Calculated properties

intermetallic Ti5RhPd4 (#123) by r²SCAN-L => average DOS within approximately ±0.2 eV of the Fermi level 1.274 states/eV per atom
barium titanium vanadium oxide (BaTiV2O8) (#164) by SevenNet-0 (machine-learned potential) => shear modulus (VRH average) 22.71 GPa, Young's modulus (Voigt–Reuss–Hill average) 60.62 GPa, stiffness matrix element C11 116.6 GPa, stiffness matrix element C12 67.44 GPa, stiffness matrix element C13 32.60 GPa, stiffness matrix element C33 77.87 GPa
nickel boride (NiB4) (#166), N_B (7-fold site), substitution level 1/52 by PBEsol => average DOS within approximately ±0.4 eV of the Fermi level 0.173 states/eV per atom
KInW2O8 (potassium indium tungstate) (#164) by HSE06 => calculated largest energy gap near the Fermi level 6.282 eV, calculated HOMO-LUMO gap 6.282 eV
hafnium tantalum silicide (Hf2TaSi2), (100)-cut slab, roughly 14 angstroms thick, using the ordered phase's crystallographic axes, outermost hafnium atoms replaced by zirconium by r2SCAN => average DOS within approximately ±0.2 eV of the Fermi level 0.660 states/eV per atom
magnesium chromium oxide (MgCrO3) (#148) by HSE06 (remark: doubtful: it includes the strain energy of another functional's geometry) => ΔEf -2.2 eV atom⁻¹
intermetallic Au5Zn2Al2(0 0 1) slab (#12), film 20.7 angstroms in thickness by r2SCAN => work function Φ 4.5 eV
yttrium scandium antimonide (Y4ScSb5) (#87), (1 0 0) facet, film 19.1 angstroms in thickness by HSE06 => calculated band-gap energy 0.0 eV
AgCu2PS4 (I-42m), Hg substituting for Cu, 1 in 8 by r2SCAN => substitution energy 2.1 eV
scandium iron silicide (Sc3FeSi3) (#12), Ta_Sc (10-fold site), substitution level 1/18 by OFR2 => average DOS within approximately ±0.4 eV of the Fermi level 0.616 states/eV per atom
TiRh3 (P63/mmc), Ru substituting for Rh, 1 in 18 by PBEsol => substitution energy 0.6 eV
intermetallic Mg4CoIr3Sn4 (#121) by r2SCAN => average DOS within approximately ±0.4 eV of the Fermi level 0.414 states/eV per atom, shear modulus (VRH average) 39.05 GPa, Young's modulus (Voigt–Reuss–Hill average) 102.7 GPa, highest Γ-point phonon frequency of the simulation cell 277.9 cm^-1, enthalpy of mixing ΔH_mix from the P4/nmm end members MgCoSn and MgIrSn 3.702 meV/atom, Poisson's ratio (Hill) 0.315
titanium selenide (Ti5Se4) (#87), In_Ti (12-fold site), substitution level 1/15 by PBEsol => substitution energy 1.9 eV
PuCo2Si2 (Fmmm), neutral Co-on-Pu antisite, 30-atom cell, from the pure elements by r2SCAN (remark: doubtful: it includes the strain energy of another functional's geometry) => ΔEf 3.4 eV
Sc4NS (C2/m), (010) surface, 8.4 Å film by BEEF-vdW => work function Φ 3.3 eV
Li6TaBiO8 (Fmm2) by MACE-MPA-0 (machine-learned potential) => B0 90 GPa
Au9Sn (C2/m), (010) surface, 4.2 Å film by PET-OMat-S (machine-learned potential) => surface energy per unit area 0.8 J m⁻²
intermetallic Pd4NiCuSn2 (#47), Ag_Ni, substitution level 1/4 by MS1 (remark: doubtful: it includes the strain energy of another functional's geometry) => substitution energy 0.5 eV
WMoIrAg, (001) film, about 10 Å thick (on the ordered crystal's own axes), with Ta for the outermost Mo by TM => average DOS within approximately ±0.2 eV of the Fermi level 0.659 states/eV per atom
intermetallic HfV3Bi2 (#63) by r2SCAN (remark: doubtful) => total magnetic moment per atom 0.1 μB per atom
Ca3SbBr3 (Pm-3m) by DD-RSH-CAM => calculated largest energy gap near the Fermi level 3.059 eV, calculated HOMO-LUMO gap 3.059 eV
Na3CrH6 (R-3), Cd substituting for Cr, 1 in 7 by DD-RSH-CAM => calculated largest energy gap near the Fermi level 3.162 eV, cell spin magnetic moment 17 Bohr magnetons, highest spin moment of any atom 3.151 Bohr magnetons
intermetallic Mn4FeNi15 (#123) by HSE06 => average DOS within approximately ±0.4 eV of the Fermi level 0.272 states/eV per atom, spin polarization around the Fermi energy -16.29 %, highest spin moment of any atom 3.939 Bohr magnetons
lithium vanadium fluoride (Li2VF6) (#136), neutral Li_i, 36-atom supercell by r2SCAN => cell spin magnetic moment 5 Bohr magnetons, highest spin moment of any atom 1.044 Bohr magnetons